Computed values

LiY<sub>3</sub>Tl<sub>4</sub> (space group R-3m, rhombohedral) | r2SCAN meta-GGA | Y 4d PDOS per atom integrated over occupied states 2.1 | barycentre of the filled part of the Y 4d band referenced to the Fermi energy -2.21 eV | Tl 6s PDOS per atom integrated over occupied states 1.4 | barycentre of the filled part of the Tl 6s band referenced to the Fermi energy -6.97 eV | Tl 6p PDOS per atom integrated over occupied states 2.2 | barycentre of the filled part of the Tl 6p band referenced to the Fermi energy -2.05 eV
MgMn<sub>6</sub>Si<sub>6</sub> (space group P6/mmm, hexagonal) | r2SCAN meta-GGA | V/N 13.1 Å^3/atom
Y<sub>2</sub>GaSe (space group R-3m, rhombohedral) | r2SCAN meta-GGA | density of states at the Fermi level 0.35 per eV per atom
NiIr<sub>2</sub> (space group P-3m1, trigonal) | r2SCAN meta-GGA | AFM ordering temperature (T<sub>N</sub>) 170 K | T<sub>MF</sub> 227 K | Curie-Weiss temperature θ<sub>CW</sub> 170 K | magnon bandwidth W 286 meV
Pu(BH4)3 (space group Fm-3c) | r2SCAN meta-GGA | V/N 11.2 Å^3/atom
WCo2Ir (space group Ama2) | r2SCAN meta-GGA | ρλ product along the least favorable axis 29.9 ×10⁻¹⁶ Ω m²
joegoldsteinite (manganese thiochromite) | r2SCAN shifted to the HSE06 gap | long-wavelength limit of the optical refractive index n<sub>∞</sub> 2.73 | high-frequency relative permittivity 7.47 | refractive index n (λ = 589 nm) 3.02 | direct-transition absorption onset at α = 1 × 10⁴ cm⁻¹ 2.58 eV | calculated absorption onset relative to the band gap 0.38 eV | direct-transition absorption onset at α = 10 × 10⁴ cm⁻¹ 2.80 eV
LaSc<sub>3</sub>Au<sub>2</sub> (space group Pmc2<sub>1</sub>, orthorhombic) | r2SCAN meta-GGA | Au 5d PDOS per atom integrated over occupied states 9.5 | barycentre of the filled part of the Au 5d band referenced to the Fermi energy -5.26 eV